PBEsol gives the perovskite compound PbTiO3 ((110) film at -2% biaxial strain, space group Pm, pseudocubic axes a ≤ b) (remark: the same calculation in PBEsol on the r2SCAN+rVV10 structure missed its lab check) a high-frequency dielectric constant along a of 7.64, an ε^∞_bb of 7.16 and an optical-frequency dielectric constant for E ∥ c of 7.60.
PBEsol predicts that anatase TiO2 co-doped with 1 Lu on Ti and 1 F on O sites per 16 formula units (lowest arrangement found, stress-free, space group Pm, the ideal anatase cell's axes a ≤ b) (remark: the same calculation in PBEsol on the r2SCAN+rVV10 structure missed its lab check) has a high-frequency dielectric constant along a of 6.30, an ε^∞_bb of 6.51 and an optical-frequency dielectric constant for E ∥ c of 5.94.
PBEsol on r2SCAN+rVV10 geometries gives (Mg, Ta) co-doped BaZrO3 perovskite (1 Mg and 2 Ta on Zr sites per 8 f.u.) (lowest arrangement found, stress-free, space group P4/mmm, pseudocubic axes a ≤ b ≤ c) (remark: this method missed its lab check; its symmetry isn't settled) a high-frequency dielectric constant along a of 4.88, an ε^∞_bb of 4.89 and an optical-frequency dielectric constant for E ∥ c of 4.89.
LDA predicts that Ruddlesden-Popper Sr5Ti4O13 with 2 La for Sr and 2 Na for Sr in 2 formula units (lowest arrangement found, stress-free, space group P1, the ideal Ruddlesden-Popper cell's axes a ≤ b) (remark: the same calculation in PBEsol on the r2SCAN+rVV10 structure missed its lab check) has a high-frequency dielectric constant along a of 5.74, an ε^∞_bb of 5.74 and an optical-frequency dielectric constant for E ∥ c of 5.23.
PBEsol gives SrZrO3 perovskite with 2 Y on Sr sites and 1 strontium vacancy per 8 f.u. (lowest arrangement found, stress-free, space group Pm, pseudocubic axes a ≤ b ≤ c) (remark: the same calculation in PBEsol on the r2SCAN+rVV10 structure missed its lab check) a high-frequency dielectric constant along a of 4.61, an ε^∞_bb of 4.65 and an optical-frequency dielectric constant for E ∥ c of 4.75.
LDA predicts that anatase TiO2 co-doped with 1 La on Ti and 1 Cl on O sites per 16 formula units (lowest arrangement found, stress-free, space group P1, the ideal anatase cell's axes a ≤ b) (remark: the same calculation in PBEsol on the r2SCAN+rVV10 structure missed its lab check) has a high-frequency dielectric constant along a of 6.40, an ε^∞_bb of 6.37 and an optical-frequency dielectric constant for E ∥ c of 5.82.
PBEsol on r2SCAN+rVV10 geometries gives perovskite BaTiO3 with 1 substitutional Y_Ti and 1 interstitial H in 8 formula units (lowest arrangement found, stress-free, space group P1, pseudocubic axes a ≤ b ≤ c) (remark: this method missed its lab check) a high-frequency dielectric constant along a of 5.44, an ε^∞_bb of 5.31 and an optical-frequency dielectric constant for E ∥ c of 5.17.
PBEsol gives perovskite BaZrO3 with 1 Zr vacancy and 2 O vacancies in 8 formula units (lowest arrangement found, stress-free, space group Pm, pseudocubic axes a ≤ b ≤ c) (remark: the same calculation in PBEsol on the r2SCAN+rVV10 structure missed its lab check; its symmetry isn't settled) a high-frequency dielectric constant along a of 4.62, an ε^∞_bb of 4.63 and an optical-frequency dielectric constant for E ∥ c of 4.63.
PBEsol gives the perovskite compound RbNbO3 (stress-free, space group Amm2, pseudocubic axes a ≤ b ≤ c) (remark: the same calculation in PBEsol on the r2SCAN+rVV10 structure missed its lab check; the perovskite cell is probably only metastable; one mode may be slightly unstable) a high-frequency dielectric constant along a of 5.93, an ε^∞_bb of 5.05 and an optical-frequency dielectric constant for E ∥ c of 5.05.
LDA predicts that the perovskite compound GdScO3 ((110) film at +2% biaxial strain, space group Pnma, pseudocubic axes a ≤ b) (remark: the same calculation in PBEsol on the r2SCAN+rVV10 structure missed its lab check) has a high-frequency dielectric constant along a of 4.93, an ε^∞_bb of 4.93 and an optical-frequency dielectric constant for E ∥ c of 4.68.
LDA gives RP Ca4Ti3O10 ((001) film at +2% biaxial strain, space group Pc, the ideal Ruddlesden-Popper cell's axes a ≤ b) (remark: the same calculation in PBEsol on the r2SCAN+rVV10 structure missed its lab check; the Ruddlesden-Popper cell can't hold tilts that may lower it) a high-frequency dielectric constant along a of 5.49, an ε^∞_bb of 5.49 and an optical-frequency dielectric constant for E ∥ c of 5.42.
PBEsol gives BaTiO3 perovskite, 4 Ba replaced by K and 4 Ti replaced by Nb, 8 formula units (one quasi-random cell, stress-free, space group Cc, pseudocubic axes a ≤ b ≤ c) (remark: the same calculation in PBEsol on the r2SCAN+rVV10 structure missed its lab check) a high-frequency dielectric constant along a of 5.90, an ε^∞_bb of 5.76 and an optical-frequency dielectric constant for E ∥ c of 5.76.
PBEsol on r2SCAN+rVV10 geometries gives SrTiO3 (perovskite, 8 f.u. cell, 1 Na in place of Sr, 1 Nb in place of Ti) (one quasi-random cell, stress-free, space group Cm, pseudocubic axes a ≤ b ≤ c) (remark: this method missed its lab check) a high-frequency dielectric constant along a of 6.00, an ε^∞_bb of 6.04 and an optical-frequency dielectric constant for E ∥ c of 6.04.
PBEsol predicts that rs-SrO (16-f.u. supercell, 8 Sr replaced with Ba) (one quasi-random cell, stress-free, space group P1, pseudocubic axes a ≤ b ≤ c) (remark: the same calculation in PBEsol on the r2SCAN+rVV10 structure missed its lab check) has a high-frequency dielectric constant along a of 4.11, an ε^∞_bb of 4.11 and an optical-frequency dielectric constant for E ∥ c of 4.11.